Within GGA-PBEsol, Zn substituting for Al in In3AlAsSb3 (P3m1) (1 in 4) is found to have a D(E) averaged from about 0.4 eV below to about 0.4 eV above E$_{F}$ of 0.158 states/eV per atom.

Within HSE, the Se$_\text{Ag}$ defect in alpha-AgGaO$_{2}$ (on 1 of 7 sublattice sites) is found to have a computed maximum bandgap in the neighbourhood of the Fermi energy of 1.243 eV, a computed electronic gap between occupied and empty levels of 0.000 eV, a total spin magnetic moment of the cell of 0.999 Bohr magnetons and a largest local magnetic moment (spin contribution) of 0.295 Bohr magnetons. Measurements on undoped AgGaO2 (α, R-3m) find a band gap of 2.4 eV.

Within r²SCAN, the Sb$_\text{Ir}$ defect in Nb$_{3}$Ir intermetallic (Pm-3n, cubic) (on 1 of 8 sublattice sites) is found to have a D(E) averaged from about 0.4 eV below to about 0.4 eV above E$_{F}$ of 0.735 states/eV per atom.

The Ge$_\text{Sb}$ defect (site 3 of 4) in sodium indium antimonide (Na$_{3}$InSb$_{2}$) (P2$_{1}$/c, monoclinic) (on 1 of 16 sublattice sites) was studied in r²SCAN (remark: doubtful), where its total spin magnetic moment of the cell equals 0.333 Bohr magnetons and its largest local magnetic moment (spin contribution) equals 0.091 Bohr magnetons.

Within AM05, a neutral O interstitial in Ti6Ga2O (Fm-3m) (36-atom cell) is found to have a computed electronic gap between occupied and empty levels of 0.000 eV.

Within mBJ, the v$_\text{Mg}^{×}$ defect in Mg$_{2}$GeSe$_{4}$ (I-42m, tetragonal) (supercell of 35 atoms) is found to have a computed maximum bandgap in the neighbourhood of the Fermi energy of 2.108 eV and a computed electronic gap between occupied and empty levels of 0.000 eV. When undoped Mg2GeSe4 (orthorhombic, Pnma) is measured, the band gap is 2.02 eV (single crystal).

Within HSE, the (11-20) surface of TaW2MoN4 (P-6m2) (4.3 Å film) (remark: doubtful: it includes the strain energy of another functional's geometry) is found to have a specific surface energy of 2.77 J m-2.

Within mBEEF, ordered Ge$_{0.375}$Si$_{0.625}$ (P-4m2, tetragonal) is found to have a computed maximum bandgap in the neighbourhood of the Fermi energy of 0.972 eV and a computed electronic gap between occupied and empty levels of 0.972 eV.